{"compound": "tetragonal AlNbO4", "space_group": "#119", "system": "O_i×, 30 atoms/cell", "method": "r2SCAN", "maximum host-atom displacement [Å]": 0.224}
{"compound": "rhombohedral BiGeS4Sb", "space_group": "#160", "system": "Cu_i×, 28 atoms/cell", "method": "rVV10", "maximum host-atom displacement [Å]": 0.261}
{"compound": "trigonal CIn2S", "space_group": "#156", "system": "V_In× (4-fold site), 36 atoms/cell", "method": "PBEsol", "maximum host-atom displacement [Å]": 0.400}
{"compound": "trigonal AsIn3NSb", "space_group": "#156", "system": "N_i×, 24 atoms/cell", "method": "PBE", "maximum host-atom displacement [Å]": 0.926}
{"compound": "rhombohedral Al8BC5", "space_group": "#166", "system": "N_i×, 42 atoms/cell", "method": "PBEsol", "maximum host-atom displacement [Å]": 0.406}
{"compound": "CuPt-ordered GaInP2", "space_group": "#160", "system": "Li_i×, 28 atoms/cell", "method": "PBE", "maximum host-atom displacement [Å]": 0.075}
{"compound": "hexagonal AlC2V", "space_group": "#186", "system": "H_i×, 32 atoms/cell", "method": "PBEsol", "maximum host-atom displacement [Å]": 0.175}
{"compound": "triclinic MnNaO2", "space_group": "#2", "system": "Li_i×, 24 atoms/cell", "method": "PBEsol", "maximum host-atom displacement [Å]": 0.359}
{"compound": "monoclinic BiBr2P2V", "space_group": "#6", "system": "Vac_P× (next to 2 V), 24 atoms/cell", "method": "PBE+D3(BJ)", "maximum host-atom displacement [Å]": 1.071}
{"compound": "rhombohedral AlCuTe2", "space_group": "#166", "system": "H_i×, 28 atoms/cell", "method": "PBEsol", "maximum host-atom displacement [Å]": 0.399}
{"compound": "orthorhombic MoO6W", "space_group": "#38", "system": "H_i×, 32 atoms/cell", "method": "rev-vdW-DF2", "maximum host-atom displacement [Å]": 0.599}
{"compound": "wurtzite ZnSe", "space_group": "P63mc", "system": "neutral Zn interstitial, 36-atom cell", "method": "PBE", "maximum host-atom displacement [Å]": 0.103}
{"compound": "orthorhombic HfO8Zr3", "space_group": "#25", "system": "V_O× (site 4 of 6), 24 atoms/cell", "method": "PBE", "maximum host-atom displacement [Å]": 0.130}
{"compound": "GeSi4", "space_group": "C2/m", "system": "neutral Ge interstitial, 30-atom cell", "method": "PBE", "maximum host-atom displacement [Å]": 0.170}
{"compound": "Sr4PtAu3As4", "space_group": "P63/mmc", "system": "neutral Sr interstitial, 24-atom cell", "method": "PBE", "maximum host-atom displacement [Å]": 1.110}
{"compound": "orthorhombic F4K2Ni", "space_group": "#69", "system": "H_i×, 28 atoms/cell", "method": "PBEsol", "maximum host-atom displacement [Å]": 0.761}
{"compound": "rhombohedral Cd2HgS5Zn2", "space_group": "#160", "system": "O_i×, 30 atoms/cell", "method": "r2SCAN", "remark": "doubtful: the cell, or its vacuum, may be too small for this result", "maximum host-atom displacement [Å]": 1.022}
{"compound": "β-N4Si3", "space_group": "#176", "system": "H_i×, 28 atoms/cell", "method": "PBE", "maximum host-atom displacement [Å]": 0.143}
{"compound": "trigonal Al3GaN4", "space_group": "#156", "system": "Al_i×, 32 atoms/cell", "method": "PBEsol", "maximum host-atom displacement [Å]": 1.150}
{"compound": "rhombohedral S8Sn3Ti", "space_group": "#166", "system": "Ti_i×, 24 atoms/cell", "method": "PBE", "maximum host-atom displacement [Å]": 0.559}
{"compound": "tetragonal Hf8N5", "space_group": "#115", "system": "O_i×, 26 atoms/cell", "method": "r2SCAN", "maximum host-atom displacement [Å]": 0.031}
{"compound": "orthorhombic B4ScTa", "space_group": "#47", "system": "C_i×, 24 atoms/cell", "method": "PBEsol", "maximum host-atom displacement [Å]": 0.492}
{"compound": "trigonal SSeW", "space_group": "#164", "system": "Cu_i×, 24-atom supercell, +1.5% in-plane biaxial strain, (0001)-oriented in the ordered crystal's frame", "method": "PBE+D3(BJ)", "maximum host-atom displacement [Å]": 0.093}
{"compound": "orthorhombic NbSe4W", "space_group": "#59", "system": "Li_i×, 24 atoms/cell", "method": "PBE+D3(BJ)", "maximum host-atom displacement [Å]": 0.095}
{"compound": "tetragonal Ba2O6PbTi", "space_group": "#99", "system": "F_i×, 30 atoms/cell", "method": "r2SCAN", "maximum host-atom displacement [Å]": 1.897}
{"compound": "hcp Al", "system": "H_i×, 48 atoms/cell", "method": "PBEsol", "maximum host-atom displacement [Å]": 0.054}
{"compound": "monoclinic Ba2BiO6Ta", "space_group": "#6", "system": "O_i×, 30 atoms/cell", "method": "PBE", "maximum host-atom displacement [Å]": 0.814}
{"compound": "CaFeP2O7", "space_group": "P-1", "system": "neutral O interstitial, 44-atom cell", "method": "PBEsol", "maximum host-atom displacement [Å]": 0.734}
{"compound": "trigonal SSeTi", "space_group": "#156", "system": "Se_i×, 27 atoms/cell", "method": "PBE+D3(BJ)", "maximum host-atom displacement [Å]": 0.414}
{"compound": "tetragonal O7RuSr3V", "space_group": "#107", "system": "neutral vanadium self-interstitial, 24 atoms/cell", "method": "PBE", "maximum host-atom displacement [Å]": 0.585}
{"compound": "SnO2", "space_group": "P42/nmc", "system": "neutral Sn interstitial, 24-atom cell", "method": "PBE", "maximum host-atom displacement [Å]": 0.387}
{"compound": "trigonal AlAsGaN", "space_group": "#156", "system": "Al_Ga×, 36 atoms/cell", "method": "PBEsol", "maximum host-atom displacement [Å]": 0.037}